* Fe2BaSe2S2 (No. 12), transition: Néel: PBE linear response, mean field mean-field Néel temperature by linear response 2016 K
* Fe2NiO4 (No. 2), transition: Néel: r2SCAN linear response mean-field Néel temperature by linear response 936 K
* MnBaAsH (No. 129), transition: Néel: PBE linear response, mean field mean-field Néel temperature by linear response 1163 K
* Fe2Sr3O5Cl2 (No. 139): r2SCAN linear response, mean field mean-field Néel temperature by linear response 1157 K